Calculated properties

| compound | symmetry | case | functional | result |
|---|---|---|---|---|
| ZrPdGe | #189 | - | GGA-PBEsol | electronic density of states near the Fermi level (within about 0.2 eV) 0.419 states/eV per atom; G_H 69.95 GPa; E_VRH 183.8 GPa; elastic tensor component C11 240.3 GPa; elastic tensor component C12 114.2 GPa; elastic tensor component C13 137.2 GPa |
| RuB | P63/mmc | - | GGA-PBEsol | electronic density of states near the Fermi level (within about 0.2 eV) 0.780 states/eV per atom; ⟨v_F⟩ 3.817 10⁵ m/s; ħω_p (directional average) 6.265 eV; free-carrier plasma energy in the ab plane 5.454 eV; ħω_p,c 7.633 eV; direction-averaged resistivity scaling figure of merit (ρ_0λ) 6.041 10⁻¹⁶ Ω m² |
| Ti2SSeTe2 | Pm | - | HSE | electronic density of states near the Fermi level (within about 0.2 eV) 0.209 states/eV per atom |
| Co5Pd | #164 | at 5 GPa | r²SCAN | electronic density of states near the Fermi level (within about 0.2 eV) 0.760 states/eV per atom; spin polarization near E_F -63.52 %; largest local spin magnetic moment μ_spin 1.994 μB |
| LuHgOS | #67 | - | TASK | electronic density of states near the Fermi level (within about 0.2 eV) 0.590 states/eV per atom |
| Pd5In | #187 | - | optB86b-vdW | electronic density of states near the Fermi level (within about 0.2 eV) 1.553 states/eV per atom |
| CaAl3Zn | #107 | - | r²SCAN | electronic density of states near the Fermi level (within about 0.2 eV) 0.195 states/eV per atom; ħω_p (directional average) 4.793 eV; free-carrier plasma energy in the ab plane 5.593 eV; ħω_p,c 2.518 eV; direction-averaged resistivity scaling figure of merit (ρ_0λ) 20.56 10⁻¹⁶ Ω m²; (ρλ)_ab 15.32 10⁻¹⁶ Ω m² |
| W2TiSiC4 | #156 | - | HSE | electronic density of states near the Fermi level (within about 0.2 eV) 0.359 states/eV per atom |
| V4InGaC2 | P-6m2 | - | HSE | electronic density of states near the Fermi level (within about 0.2 eV) 0.435 states/eV per atom |
| TaSe2 | #166 | +1% biaxial strain in the (0001) plane | LDA+SOC | electronic density of states near the Fermi level (within about 0.2 eV) 0.614 states/eV per atom; ⟨v_F⟩ 4.403 10⁵ m/s |
| Y3Au2CuAl3 | #189 | - | LDA | electronic density of states near the Fermi level (within about 0.2 eV) 0.469 states/eV per atom |
| HfPtPdZn | #119 | - | AM05 | electronic density of states near the Fermi level (within about 0.2 eV) 0.324 states/eV per atom; ⟨v_F⟩ 2.521 10⁵ m/s |